Crystal  Space group  Method  Remark  Result
LiAg2US4  P2/m  r²SCAN  -  abs(m_spin) on U (SOC) 1.13 Bohr magnetons
PbEuTeO6  P312  r²SCAN  -  shortest Te–O bond length 1.95 angstrom; shortest Pb–O bond length 2.22 angstrom; shortest Eu–O bond length 2.47 angstrom
V6PtGe  Pm-3  r²SCAN  With all its spins parallel, the crystal lies 2.5 meV per spin above this order in r2SCAN, which is far less than in the model. So its spins don't follow the model, and none of these values can be relied on  avg. spin mag. moment per V (own + induced) 0.70 Bohr magnetons
V3Fe2Pt3  Immm  r²SCAN  -  worst-axis ρ0λ 25.1 ×10⁻¹⁶ Ω m²; transport spin polarization 34 %
Ba2Mg6PdZn  Fm-3m  r²SCAN  -  magnetization 0.073 T; Fermi-level spin polarization 37 %
LiMoO2(AsO4)  Pna2_1  r²SCAN  -  magnitude of e²qQ/h at the Mo site 5.96 MHz; maximum molybdenum nuclear quadrupole resonance (NQR) frequency 1.67 MHz; principal component of the electric field gradient at the arsenic site -5.14 ×10²¹ V/m²; asymmetry parameter η of the As EFG tensor 0.92; magnitude of e²qQ/h at the As site 38.7 MHz; maximum arsenic nuclear quadrupole resonance (NQR) frequency 21.9 MHz
CuVCl4  P2/m  HSE06  -  calculated bandgap 0.22 eV
RbMnScS3  Cmcm  r2SCAN shifted to the HSE06 gap  -  refractive index na at 589 nm 2.50; b-axis refractive index at 589 nm 2.19; c-axis refractive index at 589 nm 2.55